DFT results

crystal & space group & theory & D_calc [g/cm^3] & average nearest-neighbour interatomic distance [Å] & lattice constant a [Å] & lattice constant c [Å] & ⟨dNN⟩ (Ge site, 12-fold coordination) [Å] \\
\hline
Pd₂Co₃Ge₃ & P3m1, #156 & DFT (PBEsol) & 9.552 & 2.434 & 2.845 & 15.07 & 2.656 \\